Simulation summary

With r²SCAN, we obtain for cubic Co1 Ga1 Rh1 Ta1 [F-43m, No. 216] a Curie temperature of 163 K, a mean field temperature of 179 K, a Curie Weiss temperature of 179 K, a magnon bandwidth of 58 meV, a spin wave stiffness of 273 meV Å² and an exchange stiffness of 3.9 pJ/m.
Calculations on trigonal Ag2 In1 O4 Y1 [P-3m1, No. 164] with GW (G₀W₀@r2SCAN) yield a computed band gap of 2.49 eV.
With r²SCAN, we obtain for the 193Ir Mössbauer spectrum of tetragonal Ir1 Rh3 Zn2 [P4/mmm, No. 123] a quadrupole splitting (Ir) of -1.33 mm/s, a field gradient Vzz (Ir) of -8.63 ×10²¹ V/m² and a field gradient's asymmetry (Ir) of 0.00.
With r²SCAN, we obtain for a-Ta<sub>0.83</sub>Bi<sub>0.17</sub>O<sub>2.33</sub> (remark: a learned potential made the glass) a static dielectric constant of 20.238.
Calculations on LaCe2O4I [P4/mmm] with r2SCAN+U shifted to the HSE06 gap yield a refractive index at long wavelengths of 2.04, an electronic permittivity of 4.15, a refractive index at 589 nm of 2.10, a birefringence at long wavelengths of 0.101, a birefringence at 589 nm of 0.126 and an onset of direct absorption at 1 per μm of 2.94 eV.
Calculations on holes in orthorhombic Ni1 P2 Ta1 [Pnma, No. 62] with r2SCAN + SOC (remark: The undoped crystal's own electrons and holes change the coefficient by 10 μV/K or more up to 10²¹ per cm³ at 300 K, up to 10²¹ at 600 K and up to 10²¹ at 900 K, and the second set's often at heavier doping and lower temperature too. Those values hang on the overlap, and on giving electrons and holes the same relaxation time. r2SCAN can close a real gap) yield a Seebeck coefficient at 600 K (doping 1e+18 per cm³) of 8 μV/K, a Seebeck coefficient at 600 K (doping 1e+19 per cm³) of 8 μV/K, a Seebeck coefficient at 600 K (doping 1e+20 per cm³) of 8 μV/K and a Seebeck coefficient at 600 K (doping 1e+21 per cm³) of 7 μV/K.
With r2SCAN+rVV10 with HSE06 band edges, we obtain for the trigonal Ge<sub>2</sub>As<sub>2</sub>Te<sub>5</sub> (0001)/orthorhombic TlI (010) heterointerface (remark: this method missed its lab check) a conduction offset (film less substrate) of -0.90 eV.
With r2SCAN with hybrid band edges, we obtain for Ti<sub>0.7</sub>Zr<sub>0.3</sub>O<sub>2</sub>/InSb (remark: a learned potential made the glass; this method failed its lab check) an electron barrier of 2.017 eV.
With r2SCAN + SOC, we obtain for rhombohedral Cr1 Rb3 Sc3 Se8 [R-3m, No. 166] an orbital moments (spins along c, Cr) of -0.014 μB and an orbital moments (spins along a, Cr) of 0.003 μB.
Calculations on rhombohedral Ir1 La1 P2 [R-3m, No. 166] with r²SCAN yield a quadrupole coupling size (Ir) of 145 MHz and a highest NQR line (Ir) of 72.6 MHz.
Calculations on the 197Au Mössbauer spectrum of CaLaAuSe3 [Cmcm] with r2SCAN+rVV10 yield a quadrupole splitting (Au) of 1.28 mm/s, a field gradient Vzz (Au) of 10.9 ×10²¹ V/m² and a field gradient's asymmetry (Au) of 0.81.
With r2SCAN+rVV10, we obtain for monoclinic Au1 Hg1 Rb1 Se2 [P2/c, No. 13] a quadrupole coupling size (Hg) of 148 MHz, a highest NQR line (Hg) of 81.9 MHz, a field gradient Vzz (Au) of -49.7 ×10²¹ V/m², a field gradient's asymmetry (Au) of 0.22, a quadrupole coupling size (Au) of 658 MHz and a highest NQR line (Au) of 332 MHz.
Calculations on cubic Ir1 Mg1 Tb4 [F-43m, No. 216] with r²SCAN yield a field gradient Vzz (Ir) of 28.4 ×10²¹ V/m² and a field gradient's asymmetry (Ir) of 0.00.
With r2SCAN + SOC, we obtain for trigonal Cd1 Mg1 Mn1 Te3 [P3m1, No. 156] a magnetic anisotropy constant of 0.0090 MJ/m³ and a magnetic anisotropy energy of 0.011 meV per magnetic atom.
Calculations on FeNiSi [P-62m] with r2SCAN + SOC yield a magnetic anisotropy constant of -0.095 MJ/m³ and a magnetic anisotropy energy of -0.020 meV per magnetic atom.
With r2SCAN + SOC, we obtain for cubic Fe1 Ge1 Ru1 Ta1 [F-43m, No. 216] an orbital moments (spins along c, Ru) of 0.013 μB and an orbital moments (spins along a, Ru) of 0.003 μB.
With HSE06 + SOC, we obtain for electrons in monoclinic F1 La1 O3 Se1 [P2<sub>1</sub>/m, No. 11] a Seebeck coefficient at 600 K (doping 1e+18 per cm³) of -745 μV/K, a Seebeck coefficient at 600 K (doping 1e+19 per cm³) of -546 μV/K, a Seebeck coefficient at 600 K (doping 1e+20 per cm³) of -350 μV/K and a Seebeck coefficient at 600 K (doping 1e+21 per cm³) of -163 μV/K.
With r²SCAN, we obtain for the 197Au Mössbauer spectrum of orthorhombic Au1 Sn1 [Pnma, No. 62] a quadrupole splitting (Au) of 1.03 mm/s, a field gradient Vzz (Au) of 9.51 ×10²¹ V/m² and a field gradient's asymmetry (Au) of 0.37.
Calculations on monoclinic H1 Na2 O5 P1 Zn1 [P2<sub>1</sub>/c, No. 14] (at 300 kelvin) with r²SCAN yield a frequency below which heat is carried in 100 nm grains (50%) of 49 cm-1.
Calculations on the 197Au Mössbauer spectrum of monoclinic Al12 Au1 Mg16 [Cm, No. 8] with r²SCAN yield a quadrupole splitting (Au) of -1.38 mm/s, a field gradient Vzz (Au) of -11.5 ×10²¹ V/m² and a field gradient's asymmetry (Au) of 0.90.
With r²SCAN, we obtain for Co<sub>0.8</sub>Ta<sub>0.2</sub> amorphous alloy (remark: a learned potential made the glass; the density missed its lab check) a Young's modulus of 164.035 GPa, a mean coordination by solid-angle shells of 12.555 and a mean bond length by solid-angle shells of 2.596 Å.
Calculations on Ca6Al2Sn [Immm] with r²SCAN yield a net magnetic moment of 0.00 μB per atom.
Calculations on orthorhombic Au1 Ba3 Sr2 [Immm, No. 71] with r²SCAN yield a net magnetic moment of 0.00 μB per atom.
With r²SCAN, we obtain for tetragonal Ir1 Nb1 Rh1 Ta1 [I-4m2, No. 119] a field gradient Vzz (Ta) of -1.78 ×10²¹ V/m², a quadrupole coupling size (Ta) of 136 MHz, a highest NQR line (Ta) of 29.2 MHz and a field gradient Vzz (Nb) of 0.36 ×10²¹ V/m².